DFT results

Task: estimate the r²SCAN result for InGaN2 in Pmc21 (at 600 K).
Answer: phonon thermal conductivity along the a axis 37 W m⁻¹ K⁻¹, lattice thermal conductivity κ_l in the b direction 26 W m⁻¹ K⁻¹ and κ_lat (c axis) 30 W m⁻¹ K⁻¹

Task: estimate the r2SCAN+U result for FeSc(AsO4)2 in I-4m2, #119 (at a temperature of 300 K).
Answer: κ_ph 3.4 W m⁻¹ K⁻¹, isotopically pure lattice thermal conductivity 3.4 W m⁻¹ K⁻¹, lattice thermal conductivity κ_L for 100 nm grains 2.9 W m⁻¹ K⁻¹, lattice thermal diffusivity α_L 1.2 mm²/s, constant-volume heat capacity 2.70 MJ/(m³ K) and specific-heat-weighted anharmonic phonon linewidth in percent of frequency 3.5

Q: What does r²SCAN give for AgCrHfS4 in Imma (at 600 K)?
A: The phonon thermal conductivity along the a axis is 1.9 W m⁻¹ K⁻¹, the lattice thermal conductivity κ_l in the b direction is 1.7 W m⁻¹ K⁻¹ and the κ_lat (c axis) is 1.2 W m⁻¹ K⁻¹.

Q: What does r²SCAN give for CaPt(BO3)2 in R-3, #148 (at a temperature of 600 K)?
A: The κ_ph is 7.0 W m⁻¹ K⁻¹, the isotopically pure lattice thermal conductivity is 7.1 W m⁻¹ K⁻¹, the lattice thermal conductivity κ_L for 100 nm grains is 5.2 W m⁻¹ K⁻¹, the lattice thermal diffusivity α_L is 2.1 mm²/s, the constant-volume heat capacity is 3.28 MJ/(m³ K) and the specific-heat-weighted anharmonic phonon linewidth in percent of frequency is 2.2.

Task: estimate the r²SCAN result for double perovskite tricalcium tellurate (at a temperature of 300 K).
Answer: κ_ph 3.3 W m⁻¹ K⁻¹, isotopically pure lattice thermal conductivity 3.3 W m⁻¹ K⁻¹, lattice thermal conductivity κ_L for 100 nm grains 2.6 W m⁻¹ K⁻¹, lattice thermal diffusivity α_L 1.3 mm²/s, constant-volume heat capacity 2.48 MJ/(m³ K) and specific-heat-weighted anharmonic phonon linewidth in percent of frequency 2.9

Task: estimate the r²SCAN result for ZnGaAlSe4 in I-4, #82 (at a temperature of 300 K).
Answer: κ_ph 9.5 W m⁻¹ K⁻¹, isotopically pure lattice thermal conductivity 9.8 W m⁻¹ K⁻¹, lattice thermal conductivity κ_L for 100 nm grains 4.4 W m⁻¹ K⁻¹, lattice thermal diffusivity α_L 6.0 mm²/s, constant-volume heat capacity 1.59 MJ/(m³ K) and specific-heat-weighted anharmonic phonon linewidth in percent of frequency 0.75

Q: What does r²SCAN give for Zn3GaRhO6 in R3m (at 300 K)?
A: The κ_ph is 30 W m⁻¹ K⁻¹, the isotopically pure lattice thermal conductivity is 32 W m⁻¹ K⁻¹, the lattice thermal conductivity κ_L for 100 nm grains is 16 W m⁻¹ K⁻¹, the lattice thermal diffusivity α_L is 11 mm²/s, the constant-volume heat capacity is 2.83 MJ/(m³ K) and the specific-heat-weighted anharmonic phonon linewidth in percent of frequency is 1.0.

Q: What does r2SCAN+rVV10 give for ordered Mg0.25Hg0.25Cd0.5S in I-42m, #121 (at a temperature of 300 K)?
A: The phonon thermal conductivity along the a axis is 2.2 W m⁻¹ K⁻¹, the lattice thermal conductivity κ_l in the b direction is 2.2 W m⁻¹ K⁻¹ and the κ_lat (c axis) is 1.7 W m⁻¹ K⁻¹.

Q: What does r²SCAN give for TbSF in P4/nmm, #129 (at a temperature of 600 K)?
A: The κ_ph is 2.6 W m⁻¹ K⁻¹, the isotopically pure lattice thermal conductivity is 2.6 W m⁻¹ K⁻¹, the lattice thermal conductivity κ_L for 100 nm grains is 2.1 W m⁻¹ K⁻¹, the lattice thermal diffusivity α_L is 1.1 mm²/s, the constant-volume heat capacity is 2.47 MJ/(m³ K) and the specific-heat-weighted anharmonic phonon linewidth in percent of frequency is 5.2.

Task: estimate the r2SCAN+rVV10 result for PtSe2F in P-1 (at 600 K).
Answer: κ_ph 1.9 W m⁻¹ K⁻¹, isotopically pure lattice thermal conductivity 1.9 W m⁻¹ K⁻¹, lattice thermal conductivity κ_L for 100 nm grains 1.6 W m⁻¹ K⁻¹, lattice thermal diffusivity α_L 0.89 mm²/s, constant-volume heat capacity 2.14 MJ/(m³ K) and specific-heat-weighted anharmonic phonon linewidth in percent of frequency 4.5

Task: estimate the r²SCAN result for CuTaS3 in Pnma, #62 (at a temperature of 600 K).
Answer: κ_ph 3.6 W m⁻¹ K⁻¹, isotopically pure lattice thermal conductivity 3.6 W m⁻¹ K⁻¹, lattice thermal conductivity κ_L for 100 nm grains 2.3 W m⁻¹ K⁻¹, lattice thermal diffusivity α_L 1.8 mm²/s, constant-volume heat capacity 2.02 MJ/(m³ K) and specific-heat-weighted anharmonic phonon linewidth in percent of frequency 4.1

Q: What does r²SCAN give for PdTiTeO6 in P-31c, #163 (at a temperature of 600 K)?
A: The κ_ph is 4.3 W m⁻¹ K⁻¹, the isotopically pure lattice thermal conductivity is 4.3 W m⁻¹ K⁻¹, the lattice thermal conductivity κ_L for 100 nm grains is 3.3 W m⁻¹ K⁻¹, the lattice thermal diffusivity α_L is 1.3 mm²/s, the constant-volume heat capacity is 3.24 MJ/(m³ K) and the specific-heat-weighted anharmonic phonon linewidth in percent of frequency is 3.6.

Q: What does r2SCAN+U give for VP2O7 in Fdd2, #43 (at a temperature of 600 K)?
A: The phonon thermal conductivity along the a axis is 1.7 W m⁻¹ K⁻¹, the lattice thermal conductivity κ_l in the b direction is 1.9 W m⁻¹ K⁻¹ and the κ_lat (c axis) is 1.9 W m⁻¹ K⁻¹.

Task: estimate the r²SCAN result for Ba3Al10TiO20 in C2/m, #12 (at a temperature of 300 K).
Answer: phonon thermal conductivity along the a axis 4.5 W m⁻¹ K⁻¹, lattice thermal conductivity κ_l in the b direction 3.4 W m⁻¹ K⁻¹ and κ_lat (c axis) 4.9 W m⁻¹ K⁻¹

Task: estimate the r²SCAN result for tantalum orthoborate in I4_1/amd, #141 (at a temperature of 600 K).
Answer: phonon thermal conductivity along the a axis 18 W m⁻¹ K⁻¹, lattice thermal conductivity κ_l in the b direction 18 W m⁻¹ K⁻¹ and κ_lat (c axis) 21 W m⁻¹ K⁻¹

Q: What does r²SCAN give for ScNbPd2Sn2 in Pmn2_1, #31 (at a temperature of 300 K)?
A: The κ_ph is 10 W m⁻¹ K⁻¹, the isotopically pure lattice thermal conductivity is 11 W m⁻¹ K⁻¹, the lattice thermal conductivity κ_L for 100 nm grains is 5.3 W m⁻¹ K⁻¹, the lattice thermal diffusivity α_L is 5.5 mm²/s, the constant-volume heat capacity is 1.90 MJ/(m³ K) and the specific-heat-weighted anharmonic phonon linewidth in percent of frequency is 0.53.

Task: estimate the r²SCAN result for ordered BeSn0.5Si0.5P2 in I-4, #82 (at a temperature of 300 K).
Answer: phonon thermal conductivity along the a axis 46 W m⁻¹ K⁻¹, lattice thermal conductivity κ_l in the b direction 46 W m⁻¹ K⁻¹ and κ_lat (c axis) 37 W m⁻¹ K⁻¹

Task: estimate the r²SCAN result for SrGa2P2 in R-3m (at 300 K).
Answer: κ_ph 11 W m⁻¹ K⁻¹, isotopically pure lattice thermal conductivity 11 W m⁻¹ K⁻¹, lattice thermal conductivity κ_L for 100 nm grains 6.8 W m⁻¹ K⁻¹, lattice thermal diffusivity α_L 6.5 mm²/s, constant-volume heat capacity 1.70 MJ/(m³ K) and specific-heat-weighted anharmonic phonon linewidth in percent of frequency 1.1

Task: estimate the r²SCAN result for MgRuSbO6 in P4_2nm, #102 (at a temperature of 600 K).
Answer: κ_ph 9.3 W m⁻¹ K⁻¹, isotopically pure lattice thermal conductivity 9.4 W m⁻¹ K⁻¹, lattice thermal conductivity κ_L for 100 nm grains 6.2 W m⁻¹ K⁻¹, lattice thermal diffusivity α_L 2.7 mm²/s, constant-volume heat capacity 3.44 MJ/(m³ K) and specific-heat-weighted anharmonic phonon linewidth in percent of frequency 2.3

Q: What does r²SCAN give for CaAlO(BO3) in Ccc2, #37 (at a temperature of 600 K)?
A: The phonon thermal conductivity along the a axis is 2.1 W m⁻¹ K⁻¹, the lattice thermal conductivity κ_l in the b direction is 1.6 W m⁻¹ K⁻¹ and the κ_lat (c axis) is 2.8 W m⁻¹ K⁻¹.

Q: What does r²SCAN give for ZnPdGaO4 in C2/m, #12 (at a temperature of 600 K)?
A: The phonon thermal conductivity along the a axis is 4.6 W m⁻¹ K⁻¹, the lattice thermal conductivity κ_l in the b direction is 4.2 W m⁻¹ K⁻¹ and the κ_lat (c axis) is 4.2 W m⁻¹ K⁻¹.

Q: What does r²SCAN give for YWN3 in Ama2, #40 (at a temperature of 600 K)?
A: The κ_ph is 3.1 W m⁻¹ K⁻¹, the isotopically pure lattice thermal conductivity is 3.1 W m⁻¹ K⁻¹, the lattice thermal conductivity κ_L for 100 nm grains is 2.4 W m⁻¹ K⁻¹, the lattice thermal diffusivity α_L is 1.2 mm²/s, the constant-volume heat capacity is 2.54 MJ/(m³ K) and the specific-heat-weighted anharmonic phonon linewidth in percent of frequency is 4.7.

Task: estimate the r2SCAN+U result for CaV2O(PO4)2 in Pnma, #62 (at a temperature of 300 K).
Answer: κ_ph 2.1 W m⁻¹ K⁻¹, isotopically pure lattice thermal conductivity 2.1 W m⁻¹ K⁻¹, lattice thermal conductivity κ_L for 100 nm grains 1.8 W m⁻¹ K⁻¹, lattice thermal diffusivity α_L 0.89 mm²/s, constant-volume heat capacity 2.31 MJ/(m³ K) and specific-heat-weighted anharmonic phonon linewidth in percent of frequency 3.4

Q: What does r2SCAN+U give for Mg2NiO3 in C2/m, #12 (at a temperature of 300 K)?
A: The κ_ph is 24 W m⁻¹ K⁻¹, the isotopically pure lattice thermal conductivity is 25 W m⁻¹ K⁻¹, the lattice thermal conductivity κ_L for 100 nm grains is 13 W m⁻¹ K⁻¹, the lattice thermal diffusivity α_L is 7.1 mm²/s, the constant-volume heat capacity is 3.41 MJ/(m³ K) and the specific-heat-weighted anharmonic phonon linewidth in percent of frequency is 0.96.

Task: estimate the r2SCAN+rVV10 result for Ba6TeSe3S2 in C2/m (at 300 K).
Answer: phonon thermal conductivity along the a axis 3.0 W m⁻¹ K⁻¹, lattice thermal conductivity κ_l in the b direction 3.4 W m⁻¹ K⁻¹ and κ_lat (c axis) 3.1 W m⁻¹ K⁻¹

Q: What does r2SCAN+U give for Sr2FeGaO5 in Cmc2_1, #36 (at a temperature of 300 K)?
A: The phonon thermal conductivity along the a axis is 3.6 W m⁻¹ K⁻¹, the lattice thermal conductivity κ_l in the b direction is 1.8 W m⁻¹ K⁻¹ and the κ_lat (c axis) is 2.0 W m⁻¹ K⁻¹.

Task: estimate the r2SCAN+rVV10 result for SrLaAsTe in R3m (at 300 K).
Answer: κ_ph 6.7 W m⁻¹ K⁻¹, isotopically pure lattice thermal conductivity 6.8 W m⁻¹ K⁻¹, lattice thermal conductivity κ_L for 100 nm grains 4.7 W m⁻¹ K⁻¹, lattice thermal diffusivity α_L 5.5 mm²/s, constant-volume heat capacity 1.22 MJ/(m³ K) and specific-heat-weighted anharmonic phonon linewidth in percent of frequency 0.63

Q: What does r2SCAN+U give for NdMnO3 in Pnma (at 300 K)?
A: The phonon thermal conductivity along the a axis is 5.4 W m⁻¹ K⁻¹, the lattice thermal conductivity κ_l in the b direction is 8.0 W m⁻¹ K⁻¹ and the κ_lat (c axis) is 6.2 W m⁻¹ K⁻¹.

Q: What does r²SCAN give for Sr2Bi2O2Se3 in C2/m, #12 (at a temperature of 300 K)?
A: The phonon thermal conductivity along the a axis is 0.92 W m⁻¹ K⁻¹, the lattice thermal conductivity κ_l in the b direction is 2.4 W m⁻¹ K⁻¹ and the κ_lat (c axis) is 0.87 W m⁻¹ K⁻¹.

Task: estimate the r²SCAN result for La4O4Se3 in Amm2, #38 (at a temperature of 600 K).
Answer: phonon thermal conductivity along the a axis 2.5 W m⁻¹ K⁻¹, lattice thermal conductivity κ_l in the b direction 3.0 W m⁻¹ K⁻¹ and κ_lat (c axis) 1.3 W m⁻¹ K⁻¹

Q: What does r2SCAN+rVV10 give for CrMoSe2S2 in P-6m2, #187 (at a temperature of 300 K)?
A: The phonon thermal conductivity along the a axis is 62 W m⁻¹ K⁻¹, the lattice thermal conductivity κ_l in the b direction is 62 W m⁻¹ K⁻¹ and the κ_lat (c axis) is 1.5 W m⁻¹ K⁻¹.

Q: What does r2SCAN+U give for BiVO(PO4) in P-1, #2 (at a temperature of 300 K)?
A: The κ_ph is 5.2 W m⁻¹ K⁻¹, the isotopically pure lattice thermal conductivity is 5.2 W m⁻¹ K⁻¹, the lattice thermal conductivity κ_L for 100 nm grains is 3.2 W m⁻¹ K⁻¹, the lattice thermal diffusivity α_L is 2.3 mm²/s, the constant-volume heat capacity is 2.28 MJ/(m³ K) and the specific-heat-weighted anharmonic phonon linewidth in percent of frequency is 1.6.